Compound & Case & Method & Remark & ΔE of ligand uptake [eV] \\
\hline
HfF4(100) + 1 HfF4 unit & reaction HfBr3* + F* + SiBr4(g) → HfBr4* + SiFBr3(g) at the added Hf atom (originally bonded to 6 F), 1.52 nm² supercell & ωB97M-V//r²SCAN+rVV10 & not checked against measurements; a state may be metastable & 0.00 \\
amorphous GaF3 & reaction Ga* + F* + HCOOH(g) → Ga(HCOO)* + HF(g) at a top Ga atom (originally bonded to 5 F), 1.39 nm² cell & HSE06-D3(BJ)//r²SCAN+rVV10 & not checked against measurements; one site of one small amorphous model & -0.40 \\
fluorinated m-HfO2(-111), F areal density 18.3 × 10¹⁴ cm⁻² & reaction Hf(NH2)2* + F* + NH3(g) → Hf(NH2)3* + HF(g) at a top Hf atom (originally bonded to 6 F; already out on the surface, 6.3 Å from its lattice site), after surface restructuring, in a cell of 1.31 nm² & r²SCAN+rVV10 & not checked against measurements; the surface has many rebuilt forms, and lower ones may exist; the surface is metastable, as it has a lower form & 0.70 \\
α-AlF3(01-12) at its sixfold-coordinated site & reaction Al(acac)2* + F* + Hacac(g) → Al(acac)3* + HF(g) at a top Al atom (originally bonded to 6 F), 1.92 nm² supercell & HSE06-D3(BJ)//r²SCAN+rVV10 & not checked against measurements; a state may be metastable; crowded by its periodic images & 0.68 \\
β-ZrF4(-111) & reaction ZrI* + F* + HI(g) → ZrI2* + HF(g) at a top Zr atom (originally bonded to 6 F), 1.80 nm² cell & r²SCAN+rVV10 & not checked against measurements & 0.82 \\